First-principles data

H at an interstitial site near the interface between (1-100)-oriented 4H-SiC and its SiO<sub>2</sub> overlayer, 5.6 Å into the 4H-SiC from interface 2, bonded to 1 C at charge +1, bonded to 4 Si at charge -1
functional: HSE06
remark: one site in one model; a metastable level; this method missed its lab check; includes rebonding
vertical level above valence band of 4H-SiC (charge 0 to -1): 2.01 eV
relaxation energy after the vertical transition (charge 0 to -1): 0.85 eV
vertical level above valence band of 4H-SiC (charge -1 to 0): 0.53 eV
relaxation energy after the vertical transition (charge -1 to 0): 0.63 eV
mass-weighted displacement ΔQ between the charge states (0/-1): 3.5 amu^½ Å